First-principles data

orthorhombic Sr₂SbNO₃ [Cmcm] by PBE0-1/3 → theoretical band gap 3.35 eV
MoPt₂, film, in (001) orientation,, ~12 Å thick by WC → theoretical band gap 0.00 eV
monoclinic CoPtAl₂ [P2₁] by LDA (VWN) → theoretical band gap 0.00 eV
rhombohedral MgTe [R3̄m], atomically thin sheet, 4 monolayers by rMS-RPBEl → theoretical band gap 2.66 eV [experiment: bulk MgTe (phase not stated): band gap = 3.5 eV (approximate value)]
monoclinic RuPtO₄(010) [P2₁/c], slab thickness = 6.7 Å by PBEsol → theoretical band gap 0.00 eV
Fe2GaB2 [Cmmm] by rMS-RPBEl → theoretical band gap 0.00 eV
Ba3PdO4 [I4/mmm] by WC → theoretical band gap 2.01 eV
YNi2Al2 [I4/mmm], (100) surface, 3.9 Å film by PBEsol → theoretical band gap 0.00 eV